First-principles data

1T-HfSe₂ | DFT-LDA | cell volume per atom: 23.1 Å3/atom
hexagonal Pd₅Ni (space group P6̄2m, no. 189) | EAM (force field) | lowest optical-branch frequency at the BZ center (negative for an imaginary mode): 87.57 cm-1
tetragonal PdBaGeSi₂ (space group I4mm, no. 107) | PET-OMAD-S (machine-learned potential) | GH: 42.67 GPa | Young's modulus E in the Hill approximation: 108.5 GPa | second-order elastic constant C11: 124.1 GPa | second-order elastic constant C12: 57.63 GPa | second-order elastic constant C13: 56.53 GPa | second-order elastic constant C33: 123.4 GPa
Nb2CrMn (space group Fm-3m), +2% uniaxial strain along [001] | PET-OMat-S (machine-learned potential) | elastic strain energy: 4.759 meV/atom | axial stress under uniaxial loading (tensile positive): 5.160 GPa
tetragonal CdLiRbTe₂ (space group I4̄m2, no. 119) | PET-OMAD-S (machine-learned potential) | K0: 20 GPa
rhombohedral SrRaSTe (space group R3m, no. 160), uniaxial strain ∥ [0001]: +3%, transverse dimensions constant | DFT (PBEsol) (remark: without LO-TO splitting) | highest optical phonon frequency at Γ: 170 cm-1
Ba2Ga2TaNbO10 (space group P-1), -1.2% biaxial strain in the (001) plane | r2SCAN meta-GGA | static dielectric constant κ: 34.4
orthorhombic In₂WSbO₈ (space group Cmmm, no. 65) | r2SCAN meta-GGA | lowest optical-branch frequency at the BZ center (negative for an imaginary mode): 102.4 cm-1